DFT results

According to r2SCAN on HSE06 geometries, a S_N-Ti_Al pair in AlN (charge 0, spin 1, about C3v symmetry, nucleus: N with 3 Al at 1.84 to 1.86 Å and 1 Ti at 2.04 Å, 2.04 Å from the atom with the most spin, mean of 3 alike) (remark: in a test radical the isotropic part was over 25% off the all-electron value) has an isotropic ¹⁴N hyperfine coupling a of -0.90 MHz and an axial ¹⁴N hyperfine coupling b (A∥ = a + 2b) of 0.86 MHz.